First-principles data

Crystal; Symmetry; Functional; Volume [Å³ per atom]
Fe2SO4; P21/c, monoclinic; PBE+U; 14